Q: What does transition-state theory on HSE06-D3(BJ)//r²SCAN+rVV10 give for the reaction [C2H3O2]* + MoO2Cl2 → Cl* + [C2H3O2]MoO2Cl at a full inhibitor layer of acetic acid (bound by AcOH + OH* → C2H3O2* + H2O; 3.4 per nm²) on amorphous WO<sub>3</sub>, OH coverage 4.1 nm⁻² (native WOx model) (surface cell area 1.46 nm², p = 10 Pa) (remark: not checked against measurements; one patch of a glass that a learned potential made; with estimated vibrations)?
A: The log10 of the rate constant of the reaction from the adsorbed state in s⁻¹ (400 °C) is -4.1.

Q: What does LAK on r²SCAN geometries give for InGaZnO4 (R3m) with Ge on 11.1% of the Zn sites (1.4×10²¹ cm⁻³) (crystal with Ga and Zn in separate layers, periodic array of neutral dopants, at the undoped r2SCAN lattice, no spin-orbit coupling) (remark: not checked against measurements)?
A: The number of free electrons per dopant is 2.